Simulation summary

Crystal  Symmetry  System  Theory  Remark  Result
wurtzite aluminum nitride  P6_3mc  Cl at the N position (ClN), charge +1, spin 1/2, about Cs symmetry, nucleus: Cl with 4 Al at 2.28 to 2.46 Å, part of the defect, 2.46 Å from the atom with the most spin  PBEsol on HSE06 geometries  the isotropic part lacks core polarization; in a test radical the isotropic part was over 25% off the all-electron value  ³⁵Cl isotropic hyperfine coupling constant -0.09 MHz; A_aniso(³⁵Cl) (A∥ = A_iso + 2A_aniso) 0.18 MHz
Na adatom on porous free-standing graphene lacking one six-atom ring, the 6 dangling-bond edge atoms each capped by one H  -  saddle-point geometry for through-sheet diffusion  r2SCAN+rVV10  -  distance of the atom from the monolayer mid-plane 0.00 Å; Bader charge on the Na atom 0.89 e; minimum Na–H separation 2.04 Å; E_def of the sheet 0.62 eV
m-HfO2 (space group P21/c) with substitutional Ta at 12.5% of cation sites and N at 6.25% of anion sites  -  no applied stress, one SQS realization with cell contents Hf28Ta4O60N4  r2SCAN+rVV10  not checked against measurements  minimum pseudocubic lattice parameter 5.078 Å; intermediate axis length of the pseudocubic unit cell 5.156 Å; max(apc, bpc, cpc) 5.266 Å
amorphous SiO2 surface with an OH density of 4.1 nm⁻²  -  reaction O-[C3H9Si]* + MoCl5 → O-MoCl4* + [C3H9Si]Cl at a full inhibitor layer of (dimethylamino)trimethylsilane (bound by SiMe3(NMe2) + H* → SiC3H9* + C2H7N; 2.8 per nm²), less one molecule per cell,, cell footprint 1.45 nm²  r2SCAN+rVV10  an unconfirmed saddle; one patch of a glass that a learned potential made; the slab has a lower form  reacting Si-Cl distance at the transition state 3.50 Å; reacting Mo-O distance at the transition state 2.08 Å; reacting Si-O distance at the transition state 2.91 Å; reacting Mo-Cl distance at the transition state 2.34 Å